First-principles data

Formula & Space group & System & Theory & Remark & Result \\
\hline
zinc-blende ZnS(110) slab bearing two intact H$_2$S, one SH and one H for every three surface Zn atoms & - & band of the scissor of SH2 bonded to Zn (4 modes per cell), in-plane cell area of 1.2 nm² & PBEsol & - & harmonic vibrational frequency (intensity-weighted average) 1102 cm^-1 \\
SiGe:Sb (F-43m, N_Sb = 2.2×10²⁰ cm⁻³, 0.926% of Ge sites) & - & ordered-alloy model without spin-orbit coupling, periodic arrangement of neutral dopant atoms, undoped bulk r2SCAN cell dimensions & TASK on r²SCAN geometries & not checked against measurements & E$_F$ − E$_C$ (rigid-band approximation, undoped host at the same electron concentration) 0.104 eV; DOS at the Fermi level in the rigid-band approximation (undoped host, same electron density) 3.1e+21 per eV per cm³ \\
T-phase (P42/nmc) ZrO$_2$ (100) film with 8 layers of metal ions and vacuum on both sides & - & indexed in a 3.6 × 3.6 × 5.2 Å basis, double-sided H$_2$O adsorption, 5 per side per 37 Å² cell & r²SCAN+rVV10 & not checked against measurements; some molecules are loosely bound and turn easily; sensitive to the arrangement of H; the k-mesh can miss a band edge & EA (bulk band edge, mean of both faces) 1.50 eV \\
CaHfO$_3$ with the perovskite structure & - & P21/c phase, (111) film, biaxial strain of 0%, a ≤ b ≤ c in pseudocubic notation & PBEsol on r²SCAN+rVV10 geometries & not checked against measurements & mean O Born charge Z* parallel to a -2.64 e; mean Born charge of oxygen in the b direction -2.69 e; average Born effective charge of O along the c axis -2.69 e \\
amorphous In-Ga-Zn oxide (In:Ga:Zn = 2:3:1) & - & O atom (bonded to 2 In and 1 Ga; 2.55 Å from the defect) at an O vacancy holding one H (charge -1; as H on metal; the missing O was bonded to 1 In and 2 Ga; nearest metals Ga at 2.0 Å, In at 2.1 Å, Ga at 2.2 Å, Ga at 2.6 Å and Ga at 3.4 Å) & LAK on r²SCAN geometries & such values missed their lab check; a learned potential made the glass; it may ionize in a larger cell; metals trap two of the electrons, and in HSE06 such forms are almost never as stable as charge +1 & C_Q (e²qQ/h) of ¹⁷O 4.65 MHz \\
isolated system of one neutral titanium atom and one neutral gold atom & - & lowest electronic state found, relative to the separated-atom limit & scalar-relativistic PBE0 & not checked against measurements & interaction potential at an internuclear distance of 2.2 Å -2.115 eV \\
gaseous CH3CHNHCHNCH(CH3)2 & - & - & ωB97M-V//ωB97X-D3(BJ) & not checked against measurements & adiabatic ionisation energy 5.70 eV \\
cristobalite-like germanium diselenide & I-42d & Si atom occupying a Se lattice site, chemical potentials referenced to the elemental phases & r²SCAN+rVV10 with HSE06 band edges & not checked against measurements & midgap formation energy 2.33 eV; lowest-formation-energy charge state at midgap 0.00 e \\
amorphous Al2O3 with 7.2 OH per nm² & - & reaction OH* + MeSH → SMe* + H2O (MeSH = methanethiol), 1.11 nm² cell, gas at 10 Pa & transition-state theory on ωB97M-V//r²SCAN+rVV10 & r2SCAN+rVV10 missed its lab check on sticking probabilities; no saddle was found; one patch of a glass that a learned potential made; the slab has a lower form & log10 γ (γ = reaction probability per collision) at 250 °C -8.0 \\
aqueous complexation reaction [La(H$_2$O)$_9$]³⁺ + H$_3$SiO$_4$⁻ = [La(H$_3$SiO$_4$)(H$_2$O)$_7$]²⁺ + 2 H$_2$O & - & ligand, in any protonation state: silicate & r²SCAN-D4/SMD//B3LYP-D4 with no outer waters & the same calculation in ωB97M-V/SMD missed its lab check; the method's mean absolute error on like measurements is 8.8 log units & binding constant expressed as log10 K at 25 °C 9.0 \\
Ti-doped antipolar orthorhombic Pbca ZrO$_2$ with 12.5% of the cation sites occupied by Ti & - & fully relaxed, single Zr$_{28}$Ti$_4$O$_{64}$ SQS & HSE06 on r²SCAN+rVV10 geometries & not checked against measurements & highest occupied state relative to that of the ferroelectric Pca2_1 phase (anion alignment) -0.09 eV; CBM relative to the polar Pca21 phase's CBM, anion-aligned -0.11 eV \\
zincblende gallium(III) arsenide & F-43m & F interstitial defect, under the most favourable growth conditions for the dopant, Δμ_F = -3.58 eV relative to the elemental phase & r²SCAN with HSE06 band edges & a lower state may be missing; not checked against measurements & formation energy (charge +1, Fermi level at VBM) 1.89 eV; formation energy (charge -1, Fermi level at VBM) 2.08 eV; midgap formation energy 1.40 eV \\
RhSi & P213 & off-center N on Si's site & r2SCAN & not checked against measurements & formation energy relative to the most stable N site in the extreme Rh-rich limit, where a native defect has zero formation energy 0.00 eV; formation energy relative to the most stable N site in the extreme Si-rich limit, where a native defect has zero formation energy 2.27 eV; formation energy relative to the most stable N site, at the midpoint of the chemical potential range 0.47 eV \\
rhombohedral Sb2Te3 & R-3m & Cl on Te's site, on the 3a site with 6 Sb neighbours at a mean 3.17 Å & DD-RSH-CAM & this method missed its lab check & maximum stable charge state, q$_{max}$ 1 e; lowest stable net charge 0.00 e \\
amorphous In-Ga-Zn oxide (In:Ga:Zn = 5:1:3) & - & Zn atom (neighbours O at 1.92, 1.93 and 1.94 Å; nearest metal Zn at 2.89 Å; 2.0 Å from the defect) at an O vacancy (charge +1; the missing O was bonded to 2 In and 2 Zn; nearest metals Zn at 2.0 Å, Zn at 2.0 Å, In at 2.5 Å, In at 2.7 Å and Zn at 2.8 Å) & HSE06 on r²SCAN geometries & a learned potential made the glass; it may ionize in a larger cell; this form is never the stable one in HSE06 & s-orbital spin population in the atom's PAW sphere 0.021 electrons; n$_p$↑ − n$_p$↓ within the atomic PAW sphere 0.027 electrons; atomic d spin population ρ$_d$ within the PAW radius 0.013 electrons \\
1T-SnS$_2$ monolayer, free-standing, with one top-side S point vacancy and one Mg atom & - & at the site of strongest binding & r²SCAN+rVV10 & a lower state that displaces an atom of the sheet isn't counted & z coordinate relative to the sheet's mid-plane 0.10 angstrom; QTAIM charge of Mg 1.68 e; Hirshfeld magnetic moment of Mg 0.00 μ_B; total magnetisation 0 μ_B; nearest-neighbour Mg–S distance 2.48 angstrom \\